Computed values

We ran revPBE on cubic intermetallic MnRhNiSn (F4̄3m) (biaxially strained by +3% in the (111) plane, cell otherwise fixed) and found that its calculated band gap is 0.00 eV.

We ran DFT-r2SCAN on B2 LiAg (remark: doubtful) and found that its mean Fermi velocity is 9.528 10⁵ m/s.